Calculated properties

* VTeSe4 in C2/m: r2SCAN+rVV10 magnetic polarization J 0.087 T, spin polarization at EF 54 %
* Sc₂HfIr₃ in P4/mmm: DFT-r2SCAN reflectivity at 450 nm 39 %, reflectivity at 550 nm 46 %, reflectivity at 633 nm 59 %, reflectivity at 650 nm 61 %
* MnCrSbF₆ in C2/c: r2SCAN+U maximum local spin magnetic moment μ_spin within a sphere 4.22 μB
* SrMn(AsO₄)₂ in C2/m: r2SCAN+U avg. Bader vol. (Sr) 17.8 Å³, avg. Bader vol. (Mn) 6.5 Å³, avg. Bader vol. (As) 7.8 Å³, avg. Bader vol. (O) 14.6 Å³
* CsMnSe2 in C2/c: r2SCAN+rVV10 C11 26.6 GPa, C12 11.2 GPa, C13 11.8 GPa, C22 22.5 GPa, C23 7.1 GPa, C33 38.8 GPa
* K₃LiPb₃O₈ in R3̄m: r2SCAN+SOC magnitude of the valence-band spin splitting 0.00 meV, VB spin-splitting coefficient α 0.00 eV Å, spin splitting of the conduction band 0.00 meV, conduction-band spin-splitting coefficient α 0.00 eV Å
* Mn₂ZrO₆ in C2/m: DFT-HSE06 magnitude of the largest Mn magnetic moment within atomic spheres 2.55 μB
* Ti4V2In3N3 in C2/c: DFT-r2SCAN 5p-projected electron count per In site in the occupied bands 2.3, occupied In 5p band center relative to the Fermi level -3.45 eV, 2p-projected electron count per N site in the occupied bands 4.1, occupied N 2p band center relative to the Fermi level -5.82 eV
* CaYSb in I4/mmm: r2SCAN+rVV10 net magnetic moment μ 0.21 μ_B/atom
* ScZrGe in I4/mmm: DFT-r2SCAN avg. Bader vol. (Sc) 12.7 Å³, avg. Bader vol. (Zr) 19.1 Å³, avg. Bader vol. (Ge) 28.1 Å³
* Cs₂HgUCl₆ in P2₁/m: r2SCAN+rVV10 dNN(U–Cl) 2.61 Å, dNN(Hg–Cl) 3.36 Å, dNN(Cs–Cl) 3.44 Å
* Tl₂SnI₄ in Cmmm: r2SCAN shifted to the HSE06 gap+SOC long-wavelength refractive index 2.41, ε∞ 5.81, real refractive index (589 nm) 2.69, long-wavelength birefringence 0.020, birefringence at 589 nm 0.046, direct-transition absorption onset at α = 1 × 10⁴ cm⁻¹ 2.46 eV
* Sr₃Pt₂Sn₇ in Cmmm: DFT-r2SCAN DOS(EF) 0.48 per eV per atom
* Zn₂Ga₄Al₅ in P1̄: DFT-r2SCAN reflectivity at 450 nm 89 %, reflectivity at 550 nm 89 %, reflectivity at 633 nm 88 %, reflectivity at 650 nm 88 %
* BaSr2SnS4 in Imma: r2SCAN+rVV10 principal component of the electric field gradient at the barium site 1.65 ×10²¹ V/m², asymmetry parameter of the electric field gradient at Ba 0.91, unsigned quadrupole coupling constant (QCC) of Ba 9.44 MHz, max. NQR freq. (Ba) 5.33 MHz, principal component of the electric field gradient at the tin site -0.70 ×10²¹ V/m², asymmetry parameter of the electric field gradient at Sn 0.09
* YP₂O₇ in Pa3̄: DFT-r2SCAN dNN(P–O) 1.51 Å, dNN(Y–O) 2.23 Å
* CsB₅O₆(OH)₄·2H₂O in C2/c: DFT-HSE06 calculated Eg 7.63 eV
* PdCu₂Ag in P4/mmm: DFT-r2SCAN imaginary dielectric function ε2 (interband only) at 0.5 eV 9.2, imaginary dielectric function ε2 (interband only) at 0.75 eV 8.3, imaginary dielectric function ε2 (interband only) at 1 eV 19, imaginary dielectric function ε2 (interband only) at 1.25 eV 26, imaginary dielectric function ε2 (interband only) at 1.5 eV 18, imaginary dielectric function ε2 (interband only) at 2 eV 14
* Cs₂Co₃F₈ in C2/m: r2SCAN+U shifted to the HSE06 gap refractive index at 589 nm for light polarized almost perpendicular to the bc plane 1.50, refractive index n for 589 nm light polarised at 7° to the c axis 1.50, refractive index along the b axis at 589 nm 1.51
* Cr₂Te₂Se in R3̄m: r2SCAN+rVV10 E_form -0.53 eV atom⁻¹
* ordered In₀.₂₅Ga₀.₅Al₀.₂₅ in P4/mmm: DFT-r2SCAN imaginary dielectric function ε2 (interband only) at 0.5 eV 144, imaginary dielectric function ε2 (interband only) at 0.75 eV 146, imaginary dielectric function ε2 (interband only) at 1 eV 95, imaginary dielectric function ε2 (interband only) at 1.25 eV 66, imaginary dielectric function ε2 (interband only) at 1.5 eV 40, imaginary dielectric function ε2 (interband only) at 2 eV 16
* Yb(O₂)F₂ in C2/m: r2SCAN+rVV10 hole effective mass mh* at 16° from the (001) normal 2.3 mₑ, effective hole mass parallel to b 8.9 mₑ, hole effective mass at 16° from the a axis 38 mₑ
* InTeI in P2₁/c: r2SCAN+rVV10 hole density-of-states effective mass 1.2 mₑ, valence band effective density of states Nv at 300 K 3.5e+19 per cm³, valence-band separation Ev1 − Ev2 0.00 eV
* V₂SiO₄ in Pnma: r2SCAN+U net magnetic moment μ 0.00 μ_B/atom
* Hf₂Fe₃Pt in P6₃/mmc: DFT-r2SCAN 5d-projected electron count per Hf site in the occupied bands 3.2, occupied Hf 5d band center relative to the Fermi level -2.47 eV, 3d-projected electron count per Fe site in the occupied bands 6.7, occupied Fe 3d band center relative to the Fermi level -2.62 eV, 5d-projected electron count per Pt site in the occupied bands 8.8, occupied Pt 5d band center relative to the Fermi level -4.50 eV
* CaAsO₂I in P2₁/m: DFT-HSE06 calculated minimum direct band gap 4.35 eV, calculated Eg^SOC 3.56 eV, calculated lowest direct bandgap including spin-orbit interaction 4.22 eV
* NaNi(SO₄)F in C2/c: r2SCAN+U ⟨q_Bader⟩(Na) 0.91 e, ⟨q_Bader⟩(Ni) 1.48 e, ⟨q_Bader⟩(S) 4.08 e, ⟨q_Bader⟩(O) -1.42 e, ⟨q_Bader⟩(F) -0.77 e
* hollandite KIr₄O₈ in C2/m: DFT-r2SCAN ⟨q_Bader⟩(K) 0.88 e, ⟨q_Bader⟩(Ir) 1.70 e, ⟨q_Bader⟩(O) -0.96 e
* Y₄Ag in I4/mmm: DFT-r2SCAN cell volume per atom 29.7 A^3/atom
* BaGaWO₅ in C2/c: r2SCAN+U unsigned quadrupole coupling constant (QCC) of Ga 12.1 MHz, max. NQR freq. (Ga) 6.11 MHz, principal component of the electric field gradient at the tungsten site -21.8 ×10²¹ V/m², asymmetry parameter of the electric field gradient at W 0.79
* Y₃CoGa₃ in C2/m: DFT-r2SCAN DOS(EF) 0.59 per eV per atom
* Ti₆FeTe₂ in P6̄2m: DFT-r2SCAN CIE L* 77, CIE 1976 a* coordinate 3, CIELAB yellow-blue coordinate b* -1, colour coordinate C* (CIELAB) 3